Computed values

formula	theory	remark	result
Chevrel-phase Mo<sub>3</sub>Te<sub>4</sub>	r2SCAN meta-GGA	-	shear modulus 15 GPa; Young's modulus 39 GPa
cubic C(111) with an orthorhombic AuSn<sub>4</sub>(001) overlayer	r2SCAN+rVV10 with HSE06 band edges	this method failed a lab check: a barrier's change between two metals on one substrate	electron barrier 4.35 eV; hole barrier 0.957 eV
Sr-terminated SrSnO<sub>3</sub>(010)/Pd(111) interface	r2SCAN+rVV10 with HSE06 band edges	-	electron barrier 1.08 eV
Ag in contact with InAlAs<sub>2</sub>(110)	r2SCAN meta-GGA	-	interface energy 0.752 J/m²